{"compound": "a 3-atom Pt cluster on Cu(100)", "system": "unreacted with the surface", "method": "r2SCAN+rVV10", "remark": "this method missed its lab check", "energy of the heaped or upright form less the flat-lying form [eV]": 2.27}
{"compound": "hydroxylated α-Al₂O₃(0001) surface with 15.3 bridging OH groups per nm²", "system": "surface O atom (bonded to 2 Al, and to Al of the adsorbate; accepting an H bond from O; level with the adsorbate-free surface's top heavy atom) beside the adsorbed product of the step O-H* + AlMe3 → O-AlMe2* + CH4, coverage = 0.73/nm2", "method": "r2SCAN ΔSCF on r2SCAN+rVV10 geometries", "remark": "its lab check passed, but had no case like this; the product may have lower forms", "BE(O 1s) relative to E_vac of the surface prior to adsorption (single-line experimental calibration) [eV]": 533.79, "oxygen 1s core-electron binding energy shift (ΔCEBE) from the same level in the substrate [eV]": -0.45, "initial-state contribution to the O 1s core-level shift relative to the substrate peak [eV]": -0.77, "ΔBE_final(O 1s) vs. substrate peak [eV]": 0.32}
{"compound": "C", "space_group": "Fd-3m", "system": "Hg on C's site, net spin 2 μB at charge 0 and 1 μB at charge -1", "method": "DD-r2SCAN", "remark": "the spin is unsure; such values missed their lab check", "E(q = 0, R_eq of q = -1) − E(q = 0, R_eq of q = 0) [eV]": 0.14, "S_HR in charge state 0, from the geometry of charge state -1": 3.8, "energy of the effective phonon mode at charge 0, 1D configuration coordinate for the 0/-1 transition [meV]": 38, "E(q = -1, R_eq of q = 0) − E(q = -1, R_eq of q = -1) [eV]": 0.14, "S_HR in charge state -1, from the geometry of charge state 0": 3.7, "energy of the effective phonon mode at charge -1, 1D configuration coordinate for the 0/-1 transition [meV]": 38}
{"compound": "acetylacetone (enol) adsorbed on bare cubic TaN(100), distorted", "system": "0.65 intact molecules per nm²", "method": "r2SCAN+rVV10", "remark": "the thin slab distorts; the surface is metastable, as it has a lower form; at best metastable, as a reacted form is lower in r2SCAN+rVV10", "shortest bond length between an C atom of the adsorbate and an Ta atom of the surface [Å]": 2.31, "shortest bond length between an O atom of the adsorbate and an Ta atom of the surface [Å]": 2.08, "largest Δd(C-O) on adsorption [Å]": 0.217, "largest change in C–C bond distance upon adsorption [Å]": 0.118, "largest Δd(O-H) on adsorption [Å]": -0.052}